α-cristobalite SiO$_{2}$(101) surface with 4.9 OCH$_{3}$/nm², band of the antisymmetric deformation of CH3 bonded to O (mixed with the umbrella of CH3 bonded to O; 16 modes per cell), 1.6 nm² cell
functional: rev-vdW-DF2
remark: such values missed their lab check in r2SCAN+rVV10
harmonic wavenumber (intensity-weighted mean): 1444 cm-1

H-saturated Si(100)-2×1 (two H per dimer, one on each Si), band of the rock of CH3 bonded to Al (the 2nd highest in wavenumber of 3 such; 2 modes per cell) at the reacting site after the step Si-H* + AlMe3 → Si-AlMe2* + CH4, 1.2 nm² cell
functional: DFT-PBEsol
remark: the product may have lower forms
harmonic wavenumber (intensity-weighted mean): 627 cm-1

hydroxylated m-HfO$_{2}$($\bar{1}$11) (2.3 terminal OH and 2.3 μ-OH per nm²), band of the O-H stretch of OH bonded to two Hf (one mode per cell) at the reacting site after the step O-H* + HfCl4 → O-HfCl3* + HCl, 1.3 nm² cell
functional: r²SCAN+rVV10
remark: such values missed their lab check in r2SCAN+rVV10; the product may have lower forms
harmonic wavenumber: 3787 cm-1
anharmonic wavenumber (Morse estimate): 3598 cm-1
harmonic wavenumber with D in place of H: 2757 cm-1

beta-Si$_{3}$N$_{4}$ (P6$_{3}$/m, No. 176), interstitial nitrogen, charge +2, Cs symmetry, local vibrational mode: the only one, mainly a stretch of N-N
functional: DFT-r2SCAN
harmonic wavenumber: 1958 cm-1
harmonic wavenumber (¹⁵N in place of ¹⁴N at the defect's N): 1922 cm-1
harmonic wavenumber (¹⁵N in place of ¹⁴N at an N 1.17 Å from the defect's N): 1929 cm-1

zinc-blende SiGe, pair made of the fluorine interstitial and the hydrogen interstitial, an ordered alloy, charge 0, C3v symmetry, local vibrational mode: the 5th highest of 5, in a phonon gap
functional: DFT-r2SCAN
remark: its lab check passed, but had no case like this
harmonic wavenumber: 263 cm-1
harmonic wavenumber (³⁰Si in place of ²⁸Si at a Si 1.70 Å from the defect's F): 260 cm-1

α-Al$_{2}$O$_{3}$(0001) (hydroxylated, bridging OH: 15.3 nm⁻²), band of the symmetric Mo-F stretch of F bonded to Mo (mixed with the bend of OH bonded to two Al; one mode per cell) at the reacting site after the step O-H* + O-MoF5* → (O)2MoF4* + HF (earlier: MoF6 binds at O-H and loses F as HF), 1.4 nm² cell
functional: r²SCAN+rVV10
remark: such values missed their lab check in r2SCAN+rVV10; the product may have lower forms; less sure, as it couples to atoms that were held
harmonic wavenumber: 624 cm-1